DFT results

Within r2SCAN, La2Rh2In (space group #71) is found to have a wavelength of the dip in reflectivity of 520 nm and a reflectance R(λ_dip) of 47 %.

Within r2SCAN, YRuGe2 (space group #11) is found to have a wavelength of the dip in reflectivity of 410 nm and a reflectance R(λ_dip) of 40 %.

Within r2SCAN+rVV10, Cu2HgGeTe2Se2 (space group C2) is found to have a wavelength of the dip in reflectivity of 460 nm and a reflectance R(λ_dip) of 31 %.

Within r2SCAN, HfZrNi4In2 (space group P-6m2) is found to have a wavelength of the dip in reflectivity of 620 nm and a reflectance R(λ_dip) of 38 %.

LaPtAu4 (space group #160) was studied in r2SCAN, where its wavelength of the dip in reflectivity equals 560 nm and its reflectance R(λ_dip) equals 50 %.

Hf6PtAu (space group Pm-3) was studied in r2SCAN, where its wavelength of the dip in reflectivity equals 410 nm and its reflectance R(λ_dip) equals 50 %.

Within r2SCAN, TiTaWRh (space group F-43m) is found to have a wavelength of the dip in reflectivity of 700 nm and a reflectance R(λ_dip) of 56 %.

MgSc3S4 (space group I4/mmm) was studied in r2SCAN, where its wavelength of the dip in reflectivity equals 440 nm and its reflectance R(λ_dip) equals 3 %.

Within r2SCAN, Co2VSi (space group #123) is found to have a wavelength of the dip in reflectivity of 650 nm and a reflectance R(λ_dip) of 51 %.

Within r2SCAN, MgTa4Ru5 (space group P4/mmm) is found to have a wavelength of the dip in reflectivity of 660 nm and a reflectance R(λ_dip) of 48 %.

PdZnAl4 (space group #141) was studied in r2SCAN, where its wavelength of the dip in reflectivity equals 610 nm and its reflectance R(λ_dip) equals 38 %.

BaHfPt (space group #129) was studied in r2SCAN, where its wavelength of the dip in reflectivity equals 480 nm and its reflectance R(λ_dip) equals 36 %.

Within r2SCAN, Mg3Pd2Cu (space group #123) is found to have a wavelength of the dip in reflectivity of 480 nm and a reflectance R(λ_dip) of 59 %.

Within r2SCAN, BaMg2In2 (space group #123) is found to have a wavelength of the dip in reflectivity of 480 nm and a reflectance R(λ_dip) of 46 %.

ScCoCuSi2 (space group #119) was studied in r2SCAN, where its wavelength of the dip in reflectivity equals 520 nm and its reflectance R(λ_dip) equals 43 %.

Sc6P2Te3Se (space group C2/m) was studied in r2SCAN, where its wavelength of the dip in reflectivity equals 500 nm and its reflectance R(λ_dip) equals 27 %.